Simulation summary

amorphous indium gallium zinc oxide with an atomic ratio of In:Ga:Zn = 5:1:3, O atom (neighbours Zn at 2.02 Å (which has 4 O), In at 2.04 Å (4 O), Zn at 2.13 Å (4 O), In at 2.23 Å (6 O); 2.51 Å from the defect) at an O vacancy (charge +2; the missing O was bonded to 2 In and 2 Zn; nearest metals In at 2.1 Å, Zn at 2.2 Å, In at 2.6 Å, Zn at 2.8 Å and In at 3.4 Å) | r2SCAN with half a core hole (remark: such values missed their lab check; a learned potential made the glass) | oxygen K-edge absorption threshold shift ΔE relative to the same atom in the absence of the defect -0.82 eV | O K-edge XAS centroid shift vs. the same atom in the defect-free structure -0.47 eV
In-Ga-O in the amorphous phase (In:Ga at. ratio 1:2), O atom (bonded to 1 In and 2 Ga; 3.78 Å from the defect) at interstitial H (charge +1; as a hydroxyl; nearest metals Ga at 2.2 Å, Ga at 2.4 Å, Ga at 2.7 Å, Ga at 2.7 Å and Ga at 2.8 Å) | DFT (r2SCAN) (remark: not checked against measurements; a learned potential made the glass; includes a lasting rearrangement of the glass; without the cell's charged background, about 0.2 eV higher per unit of positive charge; with the core hole its sign may differ) | initial-state O 1s core-level binding energy shift relative to the O average in the defect-free film 0.15 eV | initial-state O 1s core-level shift (CLS) from the same atom's binding energy in the pristine structure -0.07 eV
gaseous Te(SiH3), name: (silyl)tellurium | binary-encounter-Bethe (BEB) theory on G0W0 levels//ωB97X-D3(BJ) (remark: not checked against measurements) | total electron impact ionisation cross-section at 70 eV 10.3 Å² | total electron impact ionisation cross-section at 100 eV 9.30 Å² | total electron impact ionisation cross-section at 200 eV 6.62 Å² | total electron impact ionisation cross-section at 500 eV 3.57 Å² | total electron impact ionisation cross-section at 1000 eV 2.09 Å²
4H-SiC in No. 186, P_C-As_Si pair, on the hexagonal site of C and the quasi-cubic site of Si, net spin 0 μB at charge +2 and 1 μB at charge +1, in a metastable form at charge +2 | HISS (remark: the same atoms are lower as another defect; one charge is never the lowest (negative U); the pair isn't bound at some charges; from an extrapolated curve; such values missed their lab check) | reorganisation energy λ for q = +1, starting at the q = +2 equilibrium geometry 0.50 eV | mean number of phonons emitted (Huang–Rhys factor) on relaxing in charge state +1 from the charge +2 geometry 14
O vacancy near an interface of the HfO2/SiO2/Si(001) stack, 1.8 Å into the amorphous HfO2 from interface 3, the second interface of SiO2 with HfO2, at a site bonded to 3 Hf | HISS (remark: one site in one model; a lower structure may be missing; the same calculation in HSE06 missed its lab check) | thermodynamic transition level ε(+2/+1) relative to the Si valence band maximum 1.02 eV
amorphous In-Zn oxide (In:Zn = 1:2), Zn atom (with a share of the trapped electrons; neighbours O at 1.94, 1.99 and 2.17 Å; nearest metal Zn at 2.44 Å; 1.83 Å from the defect) at an O vacancy holding one H (charge -1; as H on metal; the missing O was bonded to 4 Zn; nearest metals Zn at 1.8 Å, Zn at 1.8 Å, Zn at 2.0 Å, Zn at 2.1 Å and Zn at 2.9 Å) | HSE06 on r2SCAN geometries (remark: such values missed their lab check; a learned potential made the glass; it may ionize in a larger cell; metals trap two of the electrons, and in HSE06 such forms are almost never as stable as charge +1) | C_Q (e²qQ/h) of ⁶⁷Zn -22.9 MHz | EFG asymmetry parameter η 0.77
perovskite BaTiO3 with 1 Ba replaced by La and 1 Ti by Al in a supercell of 8 formula units, one quasi-random cell, stress-free, space group R3m, pseudocubic axes a ≤ b ≤ c, single domain at 0 K and fixed strain | r2SCAN+rVV10 with PBEsol's Born charges and ε∞ (remark: this method missed its lab check; the cell is polar, so this may be a frozen ferroelectric's response) | Tr(ε_static)/3 92.2 | static dielectric tensor component εaa 92.2 | static permittivity in the b direction 92.2 | static relative permittivity along the c axis 92.2
diffusion of the interstitial F along the (114)[1-10] symmetric tilt grain boundary in C11b MoSi2 | RPBE (remark: not checked against measurements; some host atoms leave their sites in the lowest form) | segregation energy relative to the same defect in bulk MoSi2 (negative = favourable) -3.23 eV